Simulation summary

## Ba-Au-Al compound BaAuAl2 (Cmcm, #63)
DFT (r2SCAN) results
DOS at the Fermi level: 0.41 per eV per atom

## Li-Sc-Ru compound LiSc3Ru2 (P4/mmm, #123)
DFT (r2SCAN) results
volume per atom: 18.8 Å3/atom

## Cd5(BO3)3F (Cm, #8)
DFT (r2SCAN) results
elastic constant C44: 18.6 GPa
elastic constant C55: 32.8 GPa
elastic constant C66: 36.7 GPa
elastic constant C15: 13.1 GPa
elastic constant C25: 6.4 GPa
elastic constant C35: 5.8 GPa

## Y5Mg13Cu5 (Cmcm)
DFT (r2SCAN) results
mean atoms-in-molecules (AIM) basin volume for Y: 19.0 Å³
mean atoms-in-molecules (AIM) basin volume for Mg: 16.0 Å³
mean atoms-in-molecules (AIM) basin volume for Cu: 39.8 Å³

## thorium ruthenium boride Th2RuB10 (Pbam, #55)
DFT (r2SCAN) results
ε_2 at 3 eV excluding the intraband (Drude) term: 11
ε_2 at 5 eV excluding the intraband (Drude) term: 10

## Ni-Rh-Zn compound Ni5RhZn6 (Cmmm, #65)
DFT (r2SCAN) results
volume per atom: 11.9 Å3/atom

## hafnium tantalum boride Hf2TaB6 (P6/mmm, #191)
DFT (r2SCAN) results
ε′(633 nm): -1.3
imaginary permittivity ε″ at 633 nm: 13

## ordered Y2Mg0.5Zn0.5Al (R-3m, #166)
DFT (r2SCAN) results
ε_2 at 3 eV excluding the intraband (Drude) term: 14
ε_2 at 5 eV excluding the intraband (Drude) term: 4.4

## niobium ruthenium zinc boride Nb5Ru10ZnB4 (P4/m, #83)
DFT (r2SCAN) results
distance between the nearest ruthenium and boron atoms: 2.12 Å
distance between the nearest ruthenium and zinc atoms: 2.59 Å
distance between the nearest niobium and ruthenium atoms: 2.62 Å
distance between the nearest niobium and boron atoms: 2.63 Å

## Mg-Co-Al compound MgCo4Al8 (I4/mmm, #139)
DFT (r2SCAN) results
B_0: 133 GPa

## C18H20Cl6N2Si2 (P-1, #2)
r2SCAN+rVV10 results
ratio of bulk modulus to shear modulus: 1.66
v_l: 3.45 km/s
transverse speed of sound: 1.99 km/s
Debye velocity: 2.21 km/s
T_D: 288 K
minimum lattice thermal conductivity κ_min: 0.79 W/m-K

## MnHBr4 (P-1, #2)
r2SCAN+U+rVV10 shifted to the HSE06 gap results
RI (long-wavelength limit): 2.28
high-frequency relative permittivity: 5.18
real refractive index (589 nm): 2.27
static electronic birefringence: 0.652
refractive-index anisotropy at 589 nm: 0.921
optical absorption edge at 1 μm⁻¹ (direct transitions only): 1.58 eV